Calculated properties

Calculations on Ti2CoAl3 (P63/mmc) with HSE yield a density of electronic states g(E) within roughly 0.4 eV on either side of the Fermi level of 0.339 states/eV per atom, a degree of spin polarisation around E_F of -11.05 % and a maximum local spin moment of 1.694 μB.

With r²SCAN, we obtain for the H_{i}⁰ defect in SrMg2Pd intermetallic (Cmcm, No. 63) (32-atom simulation cell) a density of electronic states g(E) within roughly 0.4 eV on either side of the Fermi level of 0.506 states/eV per atom.

Calculations on B substituting for O in Zr6NO (P-31c) (1 in 4) with HSE12s yield a density of electronic states g(E) within roughly 0.4 eV on either side of the Fermi level of 0.529 states/eV per atom.

Calculations on TbCoC (terbium cobalt carbide) (P42/mmc, No. 131) with r²SCAN yield a density of electronic states g(E) within roughly 0.4 eV on either side of the Fermi level of 0.755 states/eV per atom, a degree of spin polarisation around E_F of -56.24 % and a maximum local spin moment of 5.888 μB.

Calculations on In substituting for Cd in Yb2CdS4 (I41/amd) (1 in 4) with r²SCAN+SOC yield a density of electronic states g(E) within roughly 0.4 eV on either side of the Fermi level of 2.642 states/eV per atom.

Calculations on SrPd2GaSi (P4/nmm) with r²SCAN yield a density of electronic states g(E) within roughly 0.4 eV on either side of the Fermi level of 0.524 states/eV per atom.

Calculations on CdPtSi (Pnma) with LDA yield a density of electronic states g(E) within roughly 0.4 eV on either side of the Fermi level of 0.324 states/eV per atom.

With r²SCAN, we obtain for Ga2AlP2As (Fmmm) a density of electronic states g(E) within roughly 0.4 eV on either side of the Fermi level of 0.412 states/eV per atom.

With optB88-vdW, we obtain for HfTaSnSe6 (hafnium tantalum tin selenide) (Cm, No. 8) a density of electronic states g(E) within roughly 0.4 eV on either side of the Fermi level of 0.301 states/eV per atom.

Calculations on Sr2Ag intermetallic (Pnma, No. 62) with GGA-PBEsol yield a density of electronic states g(E) within roughly 0.4 eV on either side of the Fermi level of 0.787 states/eV per atom, a Voigt–Reuss–Hill shear modulus of 9.49 GPa, a Hill-averaged Young's modulus of 24.77 GPa, a VRH Poisson's ratio of 0.304, a polycrystalline longitudinal sound velocity of 2.793 km s⁻¹ and an aggregate shear-wave velocity V_S of 1.482 km s⁻¹.

Calculations on WNiIrCo (Ama2) with AM05 yield a density of electronic states g(E) within roughly 0.4 eV on either side of the Fermi level of 0.891 states/eV per atom, a degree of spin polarisation around E_F of -6.38 % and a maximum local spin moment of 0.233 μB.

With GGA-PBEsol, we obtain for In substituting for Ge in Ni7GeSb2P2 (I4/mmm) (1 in 4) (remark: doubtful: it relaxed to a cell whose proportions differ from the given one's by over 8%) a density of electronic states g(E) within roughly 0.4 eV on either side of the Fermi level of 0.413 states/eV per atom.

With rev-vdW-DF2, we obtain for 4Ha-niobium diselenide a density of electronic states g(E) within roughly 0.4 eV on either side of the Fermi level of 0.744 states/eV per atom.

Calculations on a neutral O interstitial in Sc2GeTe (R-3m) (28-atom cell) with HSE12s yield a density of electronic states g(E) within roughly 0.4 eV on either side of the Fermi level of 0.119 states/eV per atom.

With rVV10, we obtain for the Te_{S}⁰ defect (site 1 of 4) in HfSnS2Te2 (P3m1, No. 156) (36-atom simulation cell) a density of electronic states g(E) within roughly 0.4 eV on either side of the Fermi level of 0.357 states/eV per atom.

Calculations on La2YNi2B2N3 (I4/mmm, No. 139) with HSE yield a density of electronic states g(E) within roughly 0.4 eV on either side of the Fermi level of 0.330 states/eV per atom.

With HSE, we obtain for the C_{P} defect in SrPd3P (strontium palladium phosphide) (Pm, No. 6) (1 out of 6) a density of electronic states g(E) within roughly 0.4 eV on either side of the Fermi level of 0.295 states/eV per atom.

Calculations on Ti2Ni9Zn intermetallic (P4/mmm, No. 123) with GGA-PBEsol (remark: doubtful) yield a density of electronic states g(E) within roughly 0.4 eV on either side of the Fermi level of 0.867 states/eV per atom.

Calculations on the Ir_{Rh} defect in WRh3 intermetallic (P63/mmc, No. 194) (1 out of 18) with r²SCAN-L (remark: doubtful: the average over energy may be far from the value at the Fermi level itself, and can even change the other way) yield a density of electronic states g(E) within roughly 0.4 eV on either side of the Fermi level of 0.719 states/eV per atom.

With LDA, we obtain for Nb13Au3 intermetallic (Pmmm, No. 47) a density of electronic states g(E) within roughly 0.4 eV on either side of the Fermi level of 1.065 states/eV per atom.

Calculations on a neutral Au vacancy in Ba4Rh2AuZn (P-6m2) (32-atom cell) with r²SCAN+SOC yield a density of electronic states g(E) within roughly 0.4 eV on either side of the Fermi level of 0.707 states/eV per atom.

With HSE, we obtain for the In_{Pd} defect (site 1 of 3) in Ca2Pd4AgSb3 (calcium palladium silver antimonide) (P-4m2, No. 115) (25% In substitution) a density of electronic states g(E) within roughly 0.4 eV on either side of the Fermi level of 0.251 states/eV per atom.

Calculations on Y6As2PS3 (P-1, No. 2) with HISS yield a density of electronic states g(E) within roughly 0.4 eV on either side of the Fermi level of 0.257 states/eV per atom.

Calculations on Ni substituting for Sn in IrSn2 (Fm-3m) (1 in 16) with HSEsol yield a density of electronic states g(E) within roughly 0.4 eV on either side of the Fermi level of 0.412 states/eV per atom.

Calculations on the Ag_{Rh} defect in La2Rh3Ni intermetallic (R-3m, No. 166) (1 out of 12) with HSE yield a density of electronic states g(E) within roughly 0.4 eV on either side of the Fermi level of 0.494 states/eV per atom.

Calculations on a neutral Fe-on-Rh antisite in Fe4RhPt (F-43m) (24-atom cell) with r²SCAN+rVV10 yield a density of electronic states g(E) within roughly 0.4 eV on either side of the Fermi level of 0.645 states/eV per atom, a degree of spin polarisation around E_F of -56.14 %, a net spin magnetisation per cell of 51.44 μB and a maximum local spin moment of 3.244 μB.

Calculations on the V_{Se}⁰ defect (site 1 of 4) in TaW2MoSe8 (tantalum tungsten molybdenum selenide) (P-6m2, No. 187) (36-atom simulation cell) with rVV10 yield a density of electronic states g(E) within roughly 0.4 eV on either side of the Fermi level of 0.305 states/eV per atom.

With HISS, we obtain for Ba6O5F (C2/m, No. 12) a density of electronic states g(E) within roughly 0.4 eV on either side of the Fermi level of 0.171 states/eV per atom.

Calculations on the Si_{Al} defect in Ca5Ag2Al intermetallic (Fmmm, No. 69) (1 out of 4) with vdW-DF-cx yield a density of electronic states g(E) within roughly 0.4 eV on either side of the Fermi level of 0.683 states/eV per atom.

With r²SCAN+D3(BJ)-ATM, we obtain for the As_{i}⁰ defect in MgRuAs (magnesium ruthenium arsenide) (Pnma, No. 62) (24-atom simulation cell) a density of electronic states g(E) within roughly 0.4 eV on either side of the Fermi level of 0.349 states/eV per atom.

With r²SCAN, we obtain for the Pt_{Au} defect in Ti2VAu intermetallic (P4/mmm, No. 123) (1 out of 8) a density of electronic states g(E) within roughly 0.4 eV on either side of the Fermi level of 1.088 states/eV per atom.

With GGA-PBEsol, we obtain for Nb2Mo3Si10 (niobium molybdenum silicide) (Fmmm, No. 69) a density of electronic states g(E) within roughly 0.4 eV on either side of the Fermi level of 0.247 states/eV per atom.